r²SCAN+SOC gives the (100) face of AgHg2AlS4 (space group I-42m, #121) (thickness t = 5.8 Å) (remark: doubtful: it includes the strain energy of another functional's geometry) a surface energy of 0.42 J/m2.
TASK gives a W atom occupying a Si lattice site in gamma-pentaniobium trisilicide (1-in-12 replacement) a density of states within about 0.4 eV of the Fermi level of 0.569 states/eV per atom.
r²SCAN+rVV10 gives Lu8O8H5F3 (space group R3m, #160) a calculated band gap of 4.16 eV.
PBEsol+D3(BJ) gives a Ga atom occupying an In lattice site in a sheet of indium monosulfide (InS) (1-in-18 replacement) an electron affinity of 4.39 eV.
HSE gives the (100) face of SrSn2Te3 (space group Immm, #71) (thickness t = 9.1 Å) a calculated smallest direct gap of 1.381 eV.
r²SCAN predicts that the (110) face of TiNb2Mo3 (space group Amm2, #38) (thickness t = 7.8 Å) has a density of states within about 0.2 eV of the Fermi level of 1.136 states/eV per atom.
rMS-RPBEl gives a Ti atom occupying a Hf lattice site in HfRuNiZn (space group Pmmm, #47) (12.5% Ti-doped) a density of states within about 0.4 eV of the Fermi level of 0.267 states/eV per atom.
GGA-PBEsol gives a Se atom occupying a Sb lattice site in K2AgSb (space group Cmcm, #63) (12.5% Se-doped) (remark: doubtful) a net spin moment of the cell of 0.245 μB and a largest spin moment on one atom of 0.007 μB.
DFT-LDA predicts that a neutral Si-on-Sn antisite (next to 3 Ge and 1 Si) in SnGeSi4 (space group P3m1) (36-atom cell) has a density of states within about 0.4 eV of the Fermi level of 0.073 states/eV per atom.
HSE predicts that the (100) face of YPtZnAl2 (space group I4mm, #107) (thickness t = 10.2 Å) has a work function of 4.20 eV.
HSEsol+SOC predicts that the (110) face of In2BiO5 (space group C2/c, #15) (thickness t = 10.0 Å) (remark: doubtful: it includes the strain energy of another functional's geometry) has a surface energy of 0.89 J/m2.
HSE06+D3 gives AgHS (space group Aem2) a calculated band gap of 3.00 eV.
HSE gives a neutral Ba interstitial in BaScAsO5 (space group C2/c) (32-atom cell) a calculated widest gap near the Fermi level of 3.939 eV and a calculated gap between filled and empty levels of 3.939 eV.
HSE gives KLiCd3O4 (space group Cm, #8) a lattice constant a of 11.85 Å, a lattice constant b of 3.615 Å and a lattice constant c of 8.636 Å.
r²SCAN predicts that CaAu2In (space group P6_3/mmc, #194) has a lattice constant a of 4.733 Å, a lattice constant c of 9.149 Å, a density of 10.27 g/cm³, a mean distance to the nearest neighbour of 2.916 Å and a shortest distance between two atoms of 2.856 Å.
GGA-PBEsol predicts that the (100) face of FeCoPt2 (space group I4/mmm, #139) (thickness t = 5.7 Å) has a net moment of 1.50 μB/atom.
HSE predicts that a (010)-cut slab of Co5NiGa6 (thickness ≈ 12 Å, indexed as {110} in the underlying cubic cell) has a calculated band gap of 0.00 eV.
GW (G0W0 from r²SCAN) gives an Au atom occupying a Cd lattice site in CdGe2O5 (space group P-1, #2) (1-in-4 replacement) a calculated widest gap near the Fermi level of 2.628 eV and a calculated gap between filled and empty levels of 2.628 eV.
GGA-PBEsol predicts that a neutral Mg vacancy (12-fold site) in BaMg2 (space group P63/mmc) (36-atom cell) has a density of states within about 0.4 eV of the Fermi level of 0.850 states/eV per atom.
GGA-PBEsol predicts that the (001) face of SrHN (space group Pnma, #62) (thickness t = 11.1 Å) has a surface energy of 0.41 J/m2.
GGA-PBEsol predicts that the (100) surface of Ag2GeS3 (space group Imm2) (5.7 Å film) has an electron affinity of 4.67 eV.
AM05 predicts that neutral antisite Al on the Pd sublattice in Ca2Pt3PdAl4 (space group P-4m2, #115) (40-atom cell, chemical potentials of the pure elements) (remark: doubtful: it includes the strain energy of another functional's geometry) has a defect formation energy of 1.35 eV.
GGA-PBEsol gives the (311) face of MgPt3 (space group Pm-3m, #221) (thickness t = 10.6 Å) a calculated band gap of 0.00 eV.
GGA-PBEsol predicts that ZrGaAl (space group Pnma, #62) has a density of states within about 0.4 eV of the Fermi level of 0.297 states/eV per atom.